Computed values

| Formula | Method | Remark | Result |
|---|---|---|---|
| amorphous Si71Sr20B9 oxide | r²SCAN+rVV10 | a learned potential made the glass | density 2.697 g/cm³; Young's modulus 55.1 GPa; mean coordination of the cations 4.42; mean bond length 1.898 Å; formation energy -3.02 eV/atom |
| a-Ge34Sb6Te48Se12 (at.%) | r²SCAN+rVV10 | a learned potential made the glass | density 5.405 g/cm³; Young's modulus 25.1 GPa; mean coordination 2.79; mean bond length 2.668 Å; formation energy -0.00210 eV/atom |